Calculations on Cd11Sr [I4_1/amd, no. 141] with r2SCAN yield a formation energy of -0.2 eV/atom.

With r2SCAN, we obtain for V2Zn2BaO8 [R-3, no. 148] a formation energy of -2.5 eV/atom.

Calculations on CoAs4F18 [P2_1/c, no. 14] with r2SCAN+U+rVV10 yield a formation energy of -2.3 eV/atom.

With r2SCAN, we obtain for ZnNi7Sb2 [I4/mmm, no. 139] a formation energy of -0.1 eV/atom.